With DFT (PBEsol), we obtain for rutile TiO2 with 2 Al for Ti and 1 O vacancy in 16 formula units (lowest arrangement found, (110) film clamped to the lattice of MoO2, space group P1, the ideal rutile cell's axes a ≤ b, single domain at 0 K and fixed strain) (remark: the same calculation in r2SCAN+rVV10 missed its lab check; the rutile cell can't hold a distortion that may lower it; functionals disagree on whether it's polar; for one orientation of the dopants; the cell is polar, so this may be a frozen ferroelectric's response; r2SCAN+rVV10 missed a lab check of how strain shifts anatase's soft mode; undoped rutile TiO2 comes out much too soft) an induced polarization along the film normal at E = 1 MV/cm (softer bias polarity) of 5.68 μC/cm² and an ESD (1 MV/cm, field normal to film, softer sense) of 2.77 J/cm³. Calculations on RuO4 adsorbed on amorphous SiO2 surface with 4.1 F atoms per nm² (at a gas pressure of 10 Pa, in a 1.45 nm² simulation cell) with transition-state theory on r2SCAN+rVV10 (remark: not checked against measurements; one patch of a glass that a learned potential made; the slab has a lower form) yield a log10(equilibrium coverage) of the molecularly adsorbed species at 250 °C, as a fraction of sites and with reactions neglected of -7.0. Calculations on an O atom (bonded to 1 In and 2 Ga; 3.02 Å from the defect) at an O vacancy (charge +2; the missing O was bonded to 2 In and 1 Ga; nearest metals In at 2.3 Å, In at 2.5 Å, Ga at 3.0 Å, In at 3.2 Å and Ga at 3.4 Å) in amorphous InGaZnO4 with HSE06 on r2SCAN geometries (remark: such values missed their lab check; a learned potential made the glass) yield a ¹⁷O quadrupolar coupling constant C_Q of 5.83 MHz. Calculations on a C atom (in C2CoNO3; bonded to O and Co, and to Rh of the surface; one of 2 alike) of reacted Co(CO)3(NO) (split into C2CoNO3 (on Rh) and CO (on Rh)) on adsorbate-free Rh (111) facet (surface coverage 1.01 nm⁻²) with RPBE ΔSCF on r2SCAN+rVV10 geometries (remark: not checked against measurements; other products may be lower) yield a ΔBE(C 1s) vs. C bonded to O and Co in Co(CO)3(NO)(g), bare-surface work function added of -3.08 eV. Calculations on S-substitutional Br in freestanding ML 2H-MoS2 with HSE06 hybrid DFT (remark: a lower bound, as the guest's own compounds aren't counted; not checked against measurements) yield a neutral defect formation energy under Mo-rich conditions, with μ_Br referenced to solid Br of 0.28 eV and a neutral defect formation energy under S-rich conditions, with μ_Br referenced to solid Br of 1.75 eV. Calculations on single K atom on bicrystalline freestanding monolayer h-BN, 21.8° tilt boundary, 5-7 ring structure with N-N bonds (TS for passing through the sheet) with r2SCAN+rVV10 yield a ΔE_def(sheet) of 9.50 eV. Calculations on the ligand substitution [Ru(H2O)6]³⁺ + C5HF6O2⁻ → [Ru(C5HF6O2)(H2O)4]²⁺ + 2 H2O in water (ligand, in any protonation state: hexafluoroacetylacetonate) with LC-ωPBE-D3(BJ)/SMD//B3LYP-D4 with no outer waters (remark: the same calculation in ωB97M-V/SMD missed its lab check; the method's mean absolute error on like measurements is 8.8 log units) yield a log stability constant (log₁₀ K) at 25 °C of 14.8. Calculations on an antiparallel-stacked ZrSe2 bilayer (interlayer sliding, AbC AcB → AbC BaC) (anion positions in capital letters, lowest atomic plane first) with optB86b-vdW (remark: not checked against measurements) yield a lattice constant a (taken from the isolated layer and kept fixed) of 3.763 Å, a change in the electrostatic potential step (top vacuum minus bottom vacuum) of -176.9 mV, a switchable 2D polarization (half the absolute change in out-of-plane dipole moment per unit area) of 0.783 pC/m, a monolayer C11^2D of 67.9 N/m and a monolayer C12^2D of 13.0 N/m. Calculations on Ti(N(CH3)2)(NH2)* → Ti(NH2)* + N(CH3)2* on the N/Ti-terminated TiN(100) surface with r2SCAN+rVV10//rev-vdW-DF2 (remark: the same calculation in rev-vdW-DF2 missed its lab check) yield a barrier height from the adsorbed reactant to the transition state of 2.14 eV. With DFT-LDA, we obtain for anatase TiO2 with 2 Sc for Ti and 2 Cl for O in 8 formula units (lowest arrangement found, stress-free, space group P1, the ideal anatase cell's axes a ≤ b) (remark: the same calculation in PBEsol on the r2SCAN+rVV10 structure missed its lab check) a high-frequency dielectric constant along a of 5.47, a high-frequency relative permittivity ε∞ in the b direction of 5.52 and an ε^∞_cc of 4.61. With PBEsol ΔSCF on r2SCAN+rVV10 geometries, we obtain for an O atom (bonded to Mo; one of 2 alike) of intact adsorbed MoO2Cl2 on (NH2 + H)/Si(100)-(2×1) (one pair per dimer, all NH2 on one side of the row) (surface coverage 0.85 nm⁻²) (remark: its lab check passed, but had no case like this; at best metastable, as a reacted form is lower; less sure, as electrons probably drifted into a level that the hole pulls down) an O 1s binding energy (referenced to the vacuum level of the adsorbate-free surface, calibrated to one measured line) of 534.82 eV. Calculations on a C dangling bond (backed by three Si, a C adatom over a second-layer C) with added H near the interface of SiO2 on the polar faces of 4H-SiC (model 2) (0.4 Å into the a-SiO2 from interface 1, (0001) Si face of 4H-SiC in contact with SiO2) with HSE06 hybrid DFT (remark: one site in one model; the defect moves or rebonds away from this site; this method missed its lab check) yield a Fermi contact coupling of 29Si at the atom carrying the most spin, charge state +1 of -693.8 MHz. Calculations on the reaction chain-C6* → CCCC* + C2* on Al-terminated θ-CuAl2(001) (chain-C6: a chain of bare carbon atoms) with rev-vdW-DF2 (remark: not checked against measurements) yield a reaction energy relative to isolated adsorbed species, without coadsorbate interactions of 0.26 eV. Calculations on interstitial P in WO3 [P21/c] (with the pure elements as reservoirs) with HSE06 hybrid DFT (remark: a lower state may be missing; an unsure finite-size correction; not checked against measurements) yield a defect formation enthalpy with the Fermi energy at midgap of -5.63 eV, a preferred defect charge q with the electron chemical potential at mid-gap of 5 e and an E_form at the VBM (q = +5) of -13.42 eV. With HSE06 on r2SCAN+rVV10 geometries, we obtain for Hf0.5Zr0.5O2:Sc,F (Pbcn, Sc cation fraction 6.25%, F anion fraction 3.12%) (fully relaxed, single Hf15Zr15Sc2O62F2 SQS) (remark: not checked against measurements) a calculated bandgap (counting any defect levels) of 6.23 eV. With HSE06 ΔSCF on r2SCAN+rVV10 geometries, we obtain for an N atom (bonded to 2 C and Si, and to Al of the surface) of intact adsorbed SiMe2(NMe2)2 on non-crystalline Al2O3 carrying 7.2 OH per nm² of surface (surface coverage 0.90 nm⁻²) (remark: its lab check passed, but had no case like this; one small patch, and a learned potential made the glass; the surface is metastable, as it has a lower form) a N 1s binding energy (referenced to the vacuum level of the adsorbate-free surface, calibrated to one measured line) of 405.18 eV. With ωB97M-V//ωB97X-D3(BJ), we obtain for the gas-phase dissociation Si(O)MeCl → Si(O)Me + Cl (remark: not checked against measurements) a bond dissociation energy D_0 of 4.61 eV. Calculations on an O atom (bonded to 3 In and 1 Zn; 3.80 Å from the defect) at interstitial H (charge +1; as a hydroxyl; nearest metals Zn at 2.2 Å, Ga at 2.4 Å, Zn at 2.4 Å, In at 2.6 Å and In at 2.8 Å) in amorphous multicomponent oxide with In, Ga and Zn cations in a mole ratio of 2:1:1 with LAK on r2SCAN geometries (remark: such values missed their lab check; a learned potential made the glass) yield a ¹⁷O quadrupolar coupling constant C_Q of -3.86 MHz. With LDA on r2SCAN+rVV10 geometries, we obtain for a shorted capacitor of polar (Pca21) Hf0.5Zr0.5O2 (001) between W(110) electrodes (8 cation planes thick, ordered alloy, bcc W strained to fit the film, single domain, polarization counted from cubic fluorite, with Si in place of all the outermost cations at its top interface, polarized toward the top interface) (remark: the same calculation in HSE06 missed its lab check) a Schottky barrier for electrons ΦBn (P away from the contact) of 1.24 eV, a Φn (P pointing toward the interface) of 0.96 eV, a depth of the valence-band maximum below the electrode Fermi level (P away from the interface) of 2.76 eV and a hole injection barrier at the electrode to which the polarization points of 3.04 eV. With PBEsol (partly with r2SCAN force constants) + T-matrix, we obtain for a titanium atom occupying a boron lattice site in BN [F-43m, no. 216] (net charge +1 e) (remark: not checked against measurements; the defect's scattering is probably a little low; a weak resonance can come from the cell's size; from a small supercell, whose images affect the defect strongly) a resonance frequency for phonon scattering of 6.5 THz. Calculations on cyclo[C(C(C)(CH))CCC(CH3)(O)CHCH]* → cyclo[C(C(C)2)CCC(CH3)(O)CHCH]* + H* on Ru(10-11) with rev-vdW-DF2 (remark: not checked against measurements) yield a reaction energy relative to isolated adsorbed species, without coadsorbate interactions of 0.21 eV. With r2SCAN meta-GGA, we obtain for MoSi2 [I4/mmm, no. 139] (C11b, tension ∥ [101], all other σij = 0) a separation of the molybdenum–silicon neighbours most extended by the load at 0% applied tensile strain of 2.621 Å, a separation of the molybdenum–silicon neighbours most extended by the load at 1% applied tensile strain of 2.645 Å, a separation of the molybdenum–silicon neighbours most extended by the load at 2.5% applied tensile strain of 2.680 Å, a separation of the molybdenum–silicon neighbours most extended by the load at 5% applied tensile strain of 2.744 Å, a separation of the molybdenum–silicon neighbours most extended by the load at 7.5% applied tensile strain of 2.812 Å and a separation of the molybdenum–silicon neighbours most extended by the load at 10% applied tensile strain of 2.885 Å. Calculations on the aqueous Al(OH)2(H2O)-OAl(OH)2(H2O) + NH3 reaction (Al–O cleavage, Al2O3 cluster model) (extra explicit waters: 3, etchant: 1 M, path: new group binds to the metal first) with r2SCAN-D4/SMD//B3LYP-D4 (remark: this method missed its lab check; includes the metal's uptake of water; the metal may hold too few waters; forms with a further bridge, which can be much lower, were left out) yield a complexation free energy at 25 °C (reactant complex minus separated reactants) of -36.1 kJ/mol, a Gibbs energy of activation Δ‡G for TS1 measured from the isolated reactants (formation of the Al-N bond, 25 °C) of 5.6 kJ/mol, a Gibbs free energy of the intermediate (bond intact, new non-water ligand on the metal) relative to the separated reactants at 25 °C of -23.3 kJ/mol, a Gibbs energy of the Al–O cleavage transition state (TS2) at 25 °C measured from the reactants at infinite separation of 14.0 kJ/mol and a free energy of the product complex with respect to the isolated reactants at 25 °C of -0.1 kJ/mol. Calculations on a copper atom occupying a ruthenium lattice site in Ru2Al3 [I4/mmm, no. 139] with PBEsol + defect scattering theory (remark: not checked against measurements) yield a direction-averaged residual resistivity per atomic percent in the dilute limit of 17.5 μΩ cm per at.%. Calculations on a surface Hf atom (bonded to 4 O, and to N of the adsorbate; 0.8 Å below the adsorbate-free surface's top heavy atom) beside intact adsorbed pyridine on bare monoclinic HfO2(001) (coverage 0.95 per nm²) with r2SCAN ΔSCF on r2SCAN+rVV10 geometries (remark: its lab check passed, but had no case like this; the surface is metastable, as it has a lower form; its calibration, in a metal, may not carry over; a bond of the surface opens; less sure for a transition metal in a compound) yield a Hf 4f7/2 binding energy (referenced to the vacuum level of the adsorbate-free surface, calibrated to one measured line) of 22.19 eV. Calculations on 3C-SiC (F-43m) with P on 6.25% of the C sites (3.0×10²¹ cm⁻³) (periodic array of neutral dopants, at the undoped r2SCAN lattice, no spin-orbit coupling) with r2SCAN meta-GGA (remark: not checked against measurements) yield an energy shift of the top of the valence band on doping, with the cores of the host atoms lined up of 0.007 eV, a spectral weight retained by the valence band edge of 94 %, a projection of the VBM state onto P of 9.6 %, a CBM energy of the doped crystal relative to the pristine CBM, after alignment at the host cores of -0.204 eV, a Bloch character retained by the conduction band edge of 99 % and a percentage contribution of phosphorus to the conduction band minimum (CBM) of 5.3 %. Calculations on a substitutional nitrogen impurity (N_O) in an amorphous oxide of In and Zn in the atomic ratio 1:1 (charge 0, with N bonded to Zn at 1.92 Å, Zn at 1.97 Å, Zn at 2.10 Å, In at 2.22 Å) with r2SCAN meta-GGA (remark: a learned potential made the glass) yield a QTAIM charge of that N atom of -1.18 e. With RPBE//r2SCAN+rVV10, we obtain for the reaction WF6 → WF5* + F* on bare (0001) face of cobalt (0.84 nm² periodic slab model) (remark: r2SCAN+rVV10 missed its lab check on barriers; a higher saddle may lie on the way) a reaction barrier from the adsorbed state of -0.02 eV and a ΔETS (vs. separated reactants) of 1.47 eV. Calculations on an indium vacancy in cubic In2O3 (charge +2, spin 3/2, on the In site with 6 O at a mean 2.19 Å, about C2 symmetry, nucleus: In with 5 O at 2.10 to 2.19 Å, 4.57 Å from the atom with the most spin, mean of 2 alike) with PBEsol on HSE06 geometries (remark: a lower, rearranged state exists; the state is in doubt; the ground state is unsure; not a gapped ground state in this method; the isotropic part lacks core polarization) yield an A_iso(¹¹⁵In) of -12.4 MHz and a ¹¹⁵In dipolar hyperfine coupling T (A∥ = A_iso + 2T) of 0.43 MHz. Calculations on an O atom (bonded to 2 In and 1 Zn at 1.87 to 2.06 Å) in amorphous In-Ga-Zn oxide (In:Ga:Zn = 3:1:2) (defect-free, quenched sample 2) with r2SCAN with semicore states (remark: such values missed their lab check; a learned potential made the glass) yield a ¹⁷O quadrupolar coupling constant C_Q of 3.39 MHz. With LC-ωPBE-D3(BJ)/SMD//B3LYP-D4 with no outer waters, we obtain for the aqueous conversion of [Zn(C2H4NO2)(H2O)4]⁺ (octahedral, singlet, ligand bound by 1 amine N and 1 carboxyl O) to [Zn(C2H4NO2)(H2O)3]⁺ (trigonal bipyramidal, singlet, ligand bound by 1 amine N and 1 carboxyl O) (balanced by liquid water; ligand, in any protonation state: glycinate) (remark: not checked against measurements) a standard ΔG at 25 °C of -0.7 kJ/mol. Calculations on an O atom (bonded to 3 Ga; 3.30 Å from the defect) at an O vacancy (charge 0; the missing O was bonded to 3 Ga; nearest metals Ga at 1.4 Å, Ga at 1.6 Å, Ga at 2.1 Å, Ga at 3.0 Å and Ga at 3.4 Å) in a-Ga2O3 with LAK on r2SCAN geometries (remark: such values missed their lab check; a learned potential made the glass) yield a ¹⁷O quadrupolar coupling constant C_Q of 5.91 MHz.